Simulation summary

We ran DFT (LDA) on a (101) slab of tetragonal BaFe2Si2 (barium iron silicide) (I4/mmm, tetragonal) (t_film = 7.6 Å) and found that its workfunction is 3.01 eV.
We ran r²SCAN+SOC on the (100) surface of Pd7Cu5 (C2/m) (10.8 Å film) and found that its workfunction is 4.94 eV.
We ran DFT-PBEsol on a (101) slab of tetragonal Nb4ZnSi (niobium zinc silicide) (P4/mcc, tetragonal) (t_film = 7.8 Å) and found that its workfunction is 4.11 eV.
We ran DFT-PBEsol on a (100) slab of tetragonal Ir-Co-Ni compound Ir2CoNi (I-4m2, tetragonal) (t_film = 5.4 Å) and found that its workfunction is 5.32 eV.
When the (010) surface of Ni2GaS3 (Cc) (16.2 Å film) is calculated with DFT-r2SCAN, the workfunction is 5.51 eV.
When the (101) surface of CrIr (P4/mmm) (4.3 Å film) is calculated with DFT-PBEsol, the workfunction is 5.11 eV.
We ran DFT-PBEsol on a (110) slab of cubic NaBa2RuO6 (sodium barium ruthenium oxide) (Fm-3m, cubic) (t_film = 5.8 Å) and found that its workfunction is 4.26 eV.
When the (11-20) surface of Pb3SSe2 (P-3m1) (6.4 Å film) is calculated with DFT-PBEsol (remark: doubtful), the workfunction is 4.33 eV.
We ran DFT (LDA) on the (10-10) surface of InTeS2 (R-3m) (5.4 Å film) and found that its workfunction is 5.21 eV.
When the (010) surface of PdNi3 (C2/m) (6.4 Å film) is calculated with DFT-HSE06 (remark: doubtful: the cells may be in different spin or electronic states, so their differences needn't come from the stated change), the workfunction is 4.22 eV.
When the (11-20) surface of LaYSeS (R3m) (16.1 Å film) is calculated with DFT-PBEsol, the workfunction is 2.60 eV.
We ran DFT-r2SCAN on a (001) slab of monoclinic Ba-In-Bi compound BaIn3Bi2 (C2/m, monoclinic) (t_film = 7.9 Å) and found that its workfunction is 2.89 eV.
We ran DFT-r2SCAN on a (110) slab of tetragonal Ti-Fe-Rh compound Ti3FeRh2 (P4/mmm, tetragonal) (t_film = 6.2 Å) and found that its workfunction is 4.44 eV.
When a (10-10) slab of trigonal Mn2Ga2Si (manganese gallium silicide) (P-3m1, trigonal) (t_film = 10.4 Å) is calculated with rMS-RPBEl, the workfunction is 4.20 eV.
We ran DFT-PBEsol on the (11-20) surface of Ta2RuNiSi2 (R3m) (8.1 Å film) and found that its workfunction is 4.42 eV.
When the (010) surface of Mg4La2PtAg (Amm2) (4.4 Å film) is calculated with DFT-r2SCAN, the workfunction is 3.12 eV.
When a (001) slab of orthorhombic Mg-Sc-Zn compound MgSc3Zn (Cmcm, orthorhombic) (t_film = 9.4 Å) is calculated with DFT-r2SCAN, the workfunction is 3.56 eV.
When a (10-11) slab of hexagonal ScCo6Ge4Si2 (P6/mmm, hexagonal) (t_film = 11.2 Å) is calculated with DFT-r2SCAN, the workfunction is 4.93 eV.
We ran TM on the (100) surface of MoAl4 (I4/m) (6.5 Å film) and found that its workfunction is 4.64 eV.
When a (100) slab of tetragonal La-Ga-Al compound LaGa3Al (I4mm, tetragonal) (t_film = 4.5 Å) is calculated with DFT-PBEsol, the workfunction is 4.35 eV.
We ran DFT-r2SCAN on a (001)-oriented slab of Ni8Ga2Sb (nickel gallium antimonide) (slab thickness of about 11 Å, indexed in the ordered cell, Ni atoms nearest the surface replaced with Co) and found that its workfunction is 4.32 eV.
When a (10-10) slab of trigonal Pt-Ga-Al compound Pt2Ga2Al (P-3m1, trigonal) (t_film = 11.0 Å) is calculated with DFT-HSE06, the workfunction is 4.82 eV.
When a (100) slab of monoclinic Hf-Zn-Ga compound Hf3ZnGa3 (C2/m, monoclinic) (t_film = 9.5 Å) is calculated with r²SCAN+SOC, the workfunction is 4.01 eV.
We ran DFT-PBEsol on the (100) surface of Zr2Rh2Au (P4/mbm) (7.3 Å film) (remark: doubtful: the cells may differ in a second way, such as a distortion that only some of them made, so their differences needn't come from the stated change) and found that its workfunction is 3.89 eV.